| crystal | case | functional | remark | charge-state transition level (4+/0) referenced to the VBM [eV] |
|---|---|---|---|---|
| 4H-silicon carbide | Ga incorporated on the Si sublattice complexed with B incorporated on the C sublattice | DFT (r2SCAN) | B_C–Ga_Si(+4) can rearrange into a lower defect; B_C–Ga_Si(+4) may not be converged; at or just beyond a band edge in HSE06 | -0.44 |